DFT results

## Y-Hg compound YHg in No. 221, (110) face, 15.6 Å thin film
optB88-vdW results
work function Φ: 3.8 eV

## titanium molybdenum cobalt silicide TiMoCo$_2$Si$_2$ in No. 31, (100) face, 3.6 Å thin film
DFT-PBE results
work function Φ: 4.6 eV

## La-Pd-Cd compound La$_2$Pd$_2$Cd in No. 127, (101) face, 7.0 Å thin film
DFT-PBEsol results
work function Φ: 3.0 eV

## BSb in F-43m, (110) surface, 5.6 Å film
RPBE results
work function Φ: 5.0 eV

## copper thallium telluride Cu$_2$TlTe$_2$ in No. 139, (100) face, 7.8 Å thin film
DFT-PBEsol results
work function Φ: 4.9 eV

## Ni-Co-Al compound NiCoAl in No. 216, (110) face, 3.9 Å thin film
DFT-PBE results
work function Φ: 4.4 eV

## PaC2, (001) film, about 9 Å thick, with Si for the outermost C
DFT (r2SCAN) results
work function Φ: 5.1 eV

## TiVGe2 in Imm2, (100) surface, 8.0 Å film
DFT-PBEsol results
work function Φ: 4.0 eV

## ordered Ta$_{0.5}$Nb$_{0.5}$Ru(110) surface in No. 123, 6.5 Å thin film
DFT (r2SCAN) results
work function Φ: 4.6 eV

## TiOF(0001) surface in No. 166, 17.3 Å thin film
DFT-PBEsol results
work function Φ: 4.0 eV

## zirconium titanium nitride ZrTi$_2$N$_3$ in No. 71, (001) face, 13.8 Å thin film
DFT (LDA) results
work function Φ: 3.7 eV

## TiNbO4 in I-4m2, (100) surface, 3.9 Å film
DFT-PBE results
work function Φ: 4.0 eV

## rutile VO2 in P42/mnm, (100) surface, 11.4 Å film
DFT-PBEsol results
remark: doubtful
work function Φ: 5.8 eV
experimental value: VO2 (P21/c): work function 4.81 eV

## CdGeSe$_2$ in No. 160, nanosheet, layer count 4
DFT (LDA) results
remark: doubtful
work function Φ: 6.2 eV

## cobalt nickel germanide CoNiGe$_2$ in No. 31, (010) face, 5.3 Å thin film
DFT (LDA) results
work function Φ: 4.7 eV

## Mn-Pt compound MnPt$_3$, (111) slab, t ≈ 9 Å, outermost Mn atoms replaced with Nb
DFT-PBE results
work function Φ: 5.4 eV